{"formula": "Cl_O defect in a-Ga-Zn-O (Ga/Zn = 1/2)", "case": "at an O site with original bond lengths of 1.86 and 1.88 Å (Ga–O) and 1.96 Å (Zn–O)", "xc": "HSE06", "remark": "a learned potential made the glass; not checked against measurements; one site in one model; includes a lasting rearrangement of the glass", "Fermi level, counted upwards from the conduction band minimum, at which the ion takes two electrons and parts into a neutral O vacancy and a distant ion (charge +1) [eV]": 0.01}
{"formula": "hydroxyl-covered (0001) facet of hexagonal-phase La2O3 (10.0 OH/nm²)", "case": "band of the O-H stretch of hydrogen-bonded OH bonded to two La (one mode per cell) at the reacting site before the step O-H* + HfCl4 → O-HfCl3* + HCl, A_cell = 1.2 nm²", "xc": "r2SCAN+rVV10", "remark": "one of several forms of this termination", "average bond length for the stretching mode [Å]": 0.969, "axial component of the bond's Cartesian interatomic force constant [eV/Å²]": 46.5, "H-bond contact distance between H and O [Å]": 2.12}
{"formula": "gas-phase dissociative electron attachment e⁻ + MnCp(CO)(NH3) → Mn(CO)(NH3)⁻ + Cp", "xc": "r2SCAN-D4//ωB97X-D3(BJ)", "remark": "not checked against measurements; a ground state's spin is unsure", "minimum energy thermochemically required for the reaction at 0 K [eV]": 3.23}
{"formula": "clean GaN(10-10) surface", "case": "ordered monolayer of the sulfonic acid C8H18O3S (R-SO3H → RSO3* + H*, R = octyl, H* on a surface anion), Γ = 2.43 molecules nm⁻², 2/cell", "xc": "r2SCAN+rVV10 on rev-vdW-DF2 geometries", "remark": "this kind of calculation missed its lab check; such changes were mostly too negative", "Φ_coated − Φ_uncoated (step in E_vac at zero band bending) [eV]": -0.05}
{"formula": "clean Ag(111)", "case": "etch step CH3F(g) → CH3 (on 2 Ag) + F (on 3 Ag) (CH3F breaking its C-F bond), A = 1.15 nm² per surface cell", "xc": "rev-vdW-DF2//r2SCAN+rVV10", "remark": "not checked against measurements", "E_ads before reaction (negative = bound) [eV]": -0.16, "E(product) − E(separated reactants) [eV]": 0.36}
{"formula": "slab of Pca2_1 Hf0.5Zr0.5O2(111) in contact on both sides with the (111) surface of short-circuited iridium electrodes", "case": "6 cation planes thick, ordered alloy, fcc Ir strained to fit the film, abrupt single-domain model, polarization counted from cubic fluorite, with 1/2 O added for each outermost cation at its top interface, at the top electrode", "xc": "r2SCAN+rVV10", "remark": "this method missed its lab check; includes any change in the interface's bonding", "electron barrier change ΔΦ_n upon polarization switching (away from the electrode minus toward it) [eV]": 0.28, "λ_eff [Å]": 0.039}
{"formula": "amorphous Ga-Zn oxide (Ga:Zn = 1:1)", "case": "O atom (bonded to 1 Ga and 2 Zn; 1.73 Å from the defect) at interstitial H (charge +1; as a hydroxyl; nearest metals Ga at 2.4 Å, Ga at 2.5 Å, Zn at 2.8 Å, Zn at 2.8 Å and Ga at 3.0 Å)", "xc": "LAK on r2SCAN geometries", "remark": "such values missed their lab check; a learned potential made the glass", "oxygen-17 quadrupolar coupling C_Q [MHz]": 2.41}
{"formula": "normal Al-O bond near the interface of a-Al2O3 on a-Si3N4", "case": "1.1 Å into the amorphous Al2O3 from interface 1, total charge 0, reaction: Al-O + H2 → Al-H + H-O", "xc": "HSE06", "remark": "one path at one site in one model; not checked against measurements", "barrier for the forward reaction [eV]": 1.46, "barrier height for the reverse reaction [eV]": 0.50, "energy of the final state relative to the initial state [eV]": 0.96}
{"formula": "HfZrO4", "sg": "Pc", "case": "F on O's site next to Y on Hf's site, polar orthorhombic phase, Hf and Zr in alternate (001) planes, charge 0, on the O site with 2 Hf at 2.04 to 2.13 Å and 1 Zr at 2.17 Å, atom: Y with 1 F at 2.20 Å and 6 O at 2.20 to 2.33 Å, part of the defect", "xc": "HSE06 ΔSCF on r2SCAN geometries", "remark": "such values missed their lab check, which had only other elements", "Y 3d core-level shift with respect to Y_Hf in the -1 charge state [eV]": 0.45}
{"formula": "aqueous conversion of [RuO2(C2O4)(H2O)] (trigonal bipyramidal, triplet, ligand bound by 2 carboxyl O) to [RuO(C2O4)(OH)2] (square pyramidal, singlet, ligand bound by 2 carboxyl O)", "case": "balanced by liquid water; ligand, in any protonation state: oxalate", "xc": "r2SCAN-D4/SMD//B3LYP-D4 with no outer waters", "remark": "not checked against measurements", "standard Gibbs free energy change at 25 °C [kJ/mol]": -12.4}
{"formula": "Al5W", "sg": "P6322", "case": "interstitial N next to a vacancy of Al, vacancy on the 2d Al site", "xc": "PBEsol", "remark": "not checked against measurements; probably only metastable against splitting into two defects", "relative formation energy of N (most stable site = 0) under extreme Al-rich conditions, at which a native defect forms at no energy cost [eV]": 2.60, "relative formation energy of N (most stable site = 0) under extreme W-rich conditions, at which a native defect forms at no energy cost [eV]": 2.11, "formation energy relative to the most stable N site, at the midpoint of the chemical potential range [eV]": 2.35}
{"formula": "clean InSb (110)", "case": "reaction PH3(g) → PH2* + H* (dissociative adsorption; PH2 goes to the In atom and H to the Sb atom) at two bonded surface atoms (bare In and bare Sb), lateral cell area of 1.80 nm²", "xc": "r2SCAN+rVV10", "d_P-In (new bond, final state) [Å]": 2.54, "d_H-Sb (new bond, final state) [Å]": 1.71}
{"formula": "MgO", "sg": "Fm-3m", "case": "Tc on Mg's site, net spin 2 μB at charge +1 and 1 μB at charge 0", "xc": "HISS", "remark": "such values missed their lab check", "vertical emission energy for radiative capture of an electron by the defect in charge state +1 [eV]": 1.82, "vertical photoionization energy for electron emission from charge state 0 [eV]": 4.37, "E_em for hole capture at q = 0 (vertical, if radiative) [eV]": 3.44, "vertical optical ionization energy, hole to the valence band, initial charge state +1 [eV]": 5.99}
{"formula": "the gas-phase ligand exchange MoCl4 + GeH4 → MoHCl3 + GeH3Cl", "xc": "ωB97X-D3(BJ)", "ΔS_act at 298 K and 1 bar (triplet PES, separated reactants as reference) [J/(mol K)]": -137.5, "zero-point energy contribution to the activation enthalpy relative to the separated reactants on the triplet pathway [kJ/mol]": 6.2}
{"formula": "(0001) surface of β-Si3N4 covered with NH2 (6.0 nm⁻²) and NH (6.0 nm⁻²)", "case": "reaction Si-N-H* + Ti(NMe2)4 → Si-N-Ti(NMe2)3* + HNMe2 (next cycle's ligand exchange; following N-H* + SiCl4 → N-SiCl3* + HCl and then N-SiCl3* + NH3 → N-SiCl2(NH2)* + HCl and then N-SiCl2(NH2)* + NH3 → N-SiCl(NH2)2* + HCl and then N-SiCl(NH2)2* + NH3 → N-Si(NH2)3* + HCl; the grafted Si is bonded to one NH of the surface), lateral cell size 1.50 nm²", "xc": "HSE06-D3(BJ)//r2SCAN+rVV10", "calculated E_gap (thin slab, incl. surface states, before reaction) [eV]": 4.11, "top of the slab's occupied states referenced to vacuum before the step [eV]": -4.96, "lowest unoccupied energy level of the starting slab with respect to vacuum [eV]": -0.84, "calculated electronic gap of the thin slab model with its surface states in the TS structure [eV]": 3.82, "calculated energy gap of the reacted thin slab including surface states once any gaseous product has left [eV]": 4.13, "highest occupied level of the slab relative to the vacuum level after the reaction and removal of any gaseous product [eV]": -5.02}
{"formula": "InAl3As4", "sg": "No. 215", "case": "Pt incorporated on the In sublattice, ordered alloy", "xc": "r2SCAN with HSE06 band edges", "remark": "spin-orbit coupling matters here, and is left out; less sure for a partly filled d or f shell; a charge may not be stable", "(+/2+) charge transition level above the VBM [eV]": 0.10, "(+/2+) charge transition level below the CBM [eV]": 2.05, "(3-/2-) charge transition level above the VBM [eV]": 2.08, "(3-/2-) charge transition level below the CBM [eV]": 0.07}